Simulation summary

According to PBEsol+DMFT, LuNi6Se8 (Fm-3m) (on the lattice of LuCu6Se8) has a maximum long-time d-shell magnetic moment in the paramagnetic phase of 0.862 Bohr magnetons, a largest instantaneous d-shell moment m_inst of 1.117 Bohr magnetons and a ratio of the quasiparticle effective mass to the band mass of 4.407. According to PBEsol+DMFT, CoAu2CuBi2 (C2/m, no. 12) has a maximum long-time d-shell magnetic moment in the paramagnetic phase of 0.772 Bohr magnetons, a largest instantaneous d-shell moment m_inst of 1.535 Bohr magnetons and a ratio of the quasiparticle effective mass to the band mass of 2.002. At the PBEsol+DMFT level, Hf5AlRh4 (P4/mmm, no. 123) shows a maximum long-time d-shell magnetic moment in the paramagnetic phase of 0.074 Bohr magnetons, a largest instantaneous d-shell moment m_inst of 1.240 Bohr magnetons and a ratio of the quasiparticle effective mass to the band mass of 1.052. According to PBEsol+DMFT, Cs2FeBrF6 (I4/mmm, no. 139) (+2.4% strain along [110], no Poisson relaxation) has a maximum long-time d-shell magnetic moment in the paramagnetic phase of 4.793 Bohr magnetons and a largest instantaneous d-shell moment m_inst of 4.813 Bohr magnetons. According to PBEsol+DMFT, CaLa2RhO6 (R-3) (-1.5% biaxial strain in the (0001) plane) has a maximum long-time d-shell magnetic moment in the paramagnetic phase of 0.805 Bohr magnetons and a largest instantaneous d-shell moment m_inst of 1.399 Bohr magnetons. At the PBEsol+DMFT level, Ni4Pt4Cu (I4/mmm, no. 139) (-3% biaxial strain parallel to (110)) shows a maximum long-time d-shell magnetic moment in the paramagnetic phase of 0.351 Bohr magnetons, a largest instantaneous d-shell moment m_inst of 1.044 Bohr magnetons and a ratio of the quasiparticle effective mass to the band mass of 1.718. At the PBEsol+DMFT level, gamma′-Co4N (at 4 GPa) shows a maximum long-time d-shell magnetic moment in the paramagnetic phase of 1.711 Bohr magnetons and a largest instantaneous d-shell moment m_inst of 1.909 Bohr magnetons. According to PBEsol+DMFT, A15 Nb3Au has a maximum long-time d-shell magnetic moment in the paramagnetic phase of 0.193 Bohr magnetons, a largest instantaneous d-shell moment m_inst of 1.757 Bohr magnetons and a ratio of the quasiparticle effective mass to the band mass of 1.163. According to PBEsol+DMFT, VSn2Pt2S10 (P-3m1) (on the lattice of VSn2Pt2Se10) has a maximum long-time d-shell magnetic moment in the paramagnetic phase of 1.998 Bohr magnetons, a largest instantaneous d-shell moment m_inst of 2.511 Bohr magnetons and a ratio of the quasiparticle effective mass to the band mass of 2.704. According to PBEsol+DMFT, Hf2TaVS8 (P3m1, no. 156) (fixed Hf2TaZrS8 cell) has a maximum long-time d-shell magnetic moment in the paramagnetic phase of 1.282 Bohr magnetons, a largest instantaneous d-shell moment m_inst of 2.037 Bohr magnetons and a ratio of the quasiparticle effective mass to the band mass of 2.055. According to PBEsol+DMFT, LiMnAs (P4/nmm) (remark: not the ground state; doubtful: the result may owe much to the strain of another method's geometry) has a maximum long-time d-shell magnetic moment in the paramagnetic phase of 2.611 Bohr magnetons and a largest instantaneous d-shell moment m_inst of 3.035 Bohr magnetons. According to PBEsol+DMFT, FeGa4Al (I4/mcm, no. 140) has a maximum long-time d-shell magnetic moment in the paramagnetic phase of 0.490 Bohr magnetons, a largest instantaneous d-shell moment m_inst of 1.724 Bohr magnetons and a ratio of the quasiparticle effective mass to the band mass of 1.418. According to PBEsol+DMFT, YRuZn4 (F-43m) has a maximum long-time d-shell magnetic moment in the paramagnetic phase of 0.193 Bohr magnetons, a largest instantaneous d-shell moment m_inst of 1.450 Bohr magnetons and a ratio of the quasiparticle effective mass to the band mass of 1.151. According to PBEsol+DMFT, MnPt2 (C2/m, no. 12) has a maximum long-time d-shell magnetic moment in the paramagnetic phase of 3.929 Bohr magnetons and a largest instantaneous d-shell moment m_inst of 4.035 Bohr magnetons. At the PBEsol+DMFT level, NiVO4 (P2/c) (-2.25% uniaxial strain along [010], other dimensions held) shows a maximum long-time d-shell magnetic moment in the paramagnetic phase of 0.830 Bohr magnetons, a largest instantaneous d-shell moment m_inst of 1.397 Bohr magnetons and a ratio of the quasiparticle effective mass to the band mass of 3.096. According to PBEsol+DMFT, TiSn3S4Te4 (C2, no. 5) (-1.5% biaxial strain parallel to (100)) has a maximum long-time d-shell magnetic moment in the paramagnetic phase of 0.049 Bohr magnetons, a largest instantaneous d-shell moment m_inst of 1.471 Bohr magnetons and a ratio of the quasiparticle effective mass to the band mass of 1.021. At the PBEsol+DMFT level, HfZr3Mo2Si4 (Amm2, no. 38) shows a maximum long-time d-shell magnetic moment in the paramagnetic phase of 0.087 Bohr magnetons, a largest instantaneous d-shell moment m_inst of 1.740 Bohr magnetons and a ratio of the quasiparticle effective mass to the band mass of 1.060. At the PBEsol+DMFT level, Fe4PtNi5 (C2/m, no. 12) shows a maximum long-time d-shell magnetic moment in the paramagnetic phase of 2.410 Bohr magnetons and a largest instantaneous d-shell moment m_inst of 2.683 Bohr magnetons. According to PBEsol+DMFT, FeNi (P4/mmm, no. 123) (fixed FePt cell) has a maximum long-time d-shell magnetic moment in the paramagnetic phase of 2.682 Bohr magnetons and a largest instantaneous d-shell moment m_inst of 2.856 Bohr magnetons. According to PBEsol+DMFT, SrCoGaO6 (P312) (remark: doubtful: the run may have ended in a false, metastable or unconverged electronic or spin state) has a maximum long-time d-shell magnetic moment in the paramagnetic phase of 1.350 Bohr magnetons and a largest instantaneous d-shell moment m_inst of 2.089 Bohr magnetons. At the PBEsol+DMFT level, FePtGa2 (P4/mmm, no. 123) shows a maximum long-time d-shell magnetic moment in the paramagnetic phase of 0.671 Bohr magnetons, a largest instantaneous d-shell moment m_inst of 1.833 Bohr magnetons and a ratio of the quasiparticle effective mass to the band mass of 2.019. At the PBEsol+DMFT level, FePt (R-3m, no. 166) shows a maximum long-time d-shell magnetic moment in the paramagnetic phase of 2.660 Bohr magnetons and a largest instantaneous d-shell moment m_inst of 2.853 Bohr magnetons. At the PBEsol+DMFT level, Mn3Fe3Co2Ni2 (P4mm, no. 99) (-2.25% biaxial strain parallel to (001)) shows a maximum long-time d-shell magnetic moment in the paramagnetic phase of 1.550 Bohr magnetons, a largest instantaneous d-shell moment m_inst of 2.317 Bohr magnetons and a ratio of the quasiparticle effective mass to the band mass of 2.320. According to PBEsol+DMFT, Mn4Co2GaSi (P-4m2, no. 115) has a maximum long-time d-shell magnetic moment in the paramagnetic phase of 2.718 Bohr magnetons and a largest instantaneous d-shell moment m_inst of 3.068 Bohr magnetons. According to PBEsol+DMFT, Sc3ZrPd2 (P4/mmm) has a maximum long-time d-shell magnetic moment in the paramagnetic phase of 0.012 Bohr magnetons, a largest instantaneous d-shell moment m_inst of 0.733 Bohr magnetons and a ratio of the quasiparticle effective mass to the band mass of 1.003. According to PBEsol+DMFT, Ir2Co8CuNi (C2, no. 5) has a maximum long-time d-shell magnetic moment in the paramagnetic phase of 0.795 Bohr magnetons, a largest instantaneous d-shell moment m_inst of 1.633 Bohr magnetons and a ratio of the quasiparticle effective mass to the band mass of 1.998. At the PBEsol+DMFT level, Fe3Si2 (R-3m, no. 166) shows a maximum long-time d-shell magnetic moment in the paramagnetic phase of 0.904 Bohr magnetons, a largest instantaneous d-shell moment m_inst of 1.894 Bohr magnetons and a ratio of the quasiparticle effective mass to the band mass of 2.230. According to PBEsol+DMFT, Ba2CuO3 (Immm, no. 71) has a maximum long-time d-shell magnetic moment in the paramagnetic phase of 0.049 Bohr magnetons, a largest instantaneous d-shell moment m_inst of 0.683 Bohr magnetons and a ratio of the quasiparticle effective mass to the band mass of 1.185. According to PBEsol+DMFT, MnIn (P4/mmm, no. 123) has a maximum long-time d-shell magnetic moment in the paramagnetic phase of 3.524 Bohr magnetons and a largest instantaneous d-shell moment m_inst of 3.664 Bohr magnetons. At the PBEsol+DMFT level, LaFeCo (Imma, no. 74) shows a maximum long-time d-shell magnetic moment in the paramagnetic phase of 1.964 Bohr magnetons, a largest instantaneous d-shell moment m_inst of 2.439 Bohr magnetons and a ratio of the quasiparticle effective mass to the band mass of 3.756. According to PBEsol+DMFT, MnAgIn2Te4 (I-42m, no. 121) (+1.5% biaxial strain parallel to (001)) has a maximum long-time d-shell magnetic moment in the paramagnetic phase of 3.968 Bohr magnetons and a largest instantaneous d-shell moment m_inst of 4.032 Bohr magnetons. At the PBEsol+DMFT level, Y3Co3In (Cmcm, no. 63) shows a maximum long-time d-shell magnetic moment in the paramagnetic phase of 0.347 Bohr magnetons, a largest instantaneous d-shell moment m_inst of 1.491 Bohr magnetons and a ratio of the quasiparticle effective mass to the band mass of 1.465.